## N on Si's site with added H near the interface of pseudomorphic Si0.75Ge0.25 on Si(001), 7.2 Å into the Si from interface 1
HSE06 hybrid DFT results
remark: one site in one model; not checked against measurements
binding energy (positive if bound) relative to interstitial H 6.8 Å into the Si (Fermi level at the VBM of Si0.75Ge0.25): 1.58 eV
binding energy (positive if bound) relative to interstitial H 6.8 Å into the Si (Fermi level at mid-gap of Si0.75Ge0.25): 2.23 eV
binding energy (positive if bound) relative to interstitial H 6.8 Å into the Si (Fermi level at the CBM of Si0.75Ge0.25): 1.62 eV